DFT results

tetragonal Sr2TeF2 (I4/mmm), n-type carriers | r²SCAN+SOC | Seebeck coefficient α for a doping density of 1e+18/cm³ at 600 K: -682 uV/K | Seebeck coefficient α for a doping density of 1e+19/cm³ at 600 K: -484 uV/K | Seebeck coefficient α for a doping density of 1e+20/cm³ at 600 K: -288 uV/K | Seebeck coefficient α for a doping density of 1e+21/cm³ at 600 K: -104 uV/K
YSbS3 (P21/m), holes | HSE06+SOC | Seebeck coefficient α for a doping density of 1e+18/cm³ at 600 K: 567 uV/K | Seebeck coefficient α for a doping density of 1e+19/cm³ at 600 K: 371 uV/K | Seebeck coefficient α for a doping density of 1e+20/cm³ at 600 K: 193 uV/K | Seebeck coefficient α for a doping density of 1e+21/cm³ at 600 K: 64 uV/K
orthorhombic vanadium molybdenum oxide (V2MoO8) (Cmm2), hole-type charge carriers | r²SCAN+SOC (remark: The undoped crystal's own electrons and holes change the coefficient by 10 μV/K or more up to 10¹⁸ per cm³ at 900 K, and the second set's often at heavier doping and lower temperature too. Those values hang on the gap, and on giving electrons and holes the same relaxation time. r2SCAN usually makes a gap too narrow. HSE06 gives these bands a gap of 2.12 eV) | Seebeck coefficient α for a doping density of 1e+18/cm³ at 600 K: 735 uV/K | Seebeck coefficient α for a doping density of 1e+19/cm³ at 600 K: 536 uV/K | Seebeck coefficient α for a doping density of 1e+20/cm³ at 600 K: 338 uV/K | Seebeck coefficient α for a doping density of 1e+21/cm³ at 600 K: 144 uV/K
NaCaSiO3(OH) (P21), electrons | r²SCAN+SOC | Seebeck coefficient α for a doping density of 1e+18/cm³ at 600 K: -487 uV/K | Seebeck coefficient α for a doping density of 1e+19/cm³ at 600 K: -292 uV/K | Seebeck coefficient α for a doping density of 1e+20/cm³ at 600 K: -120 uV/K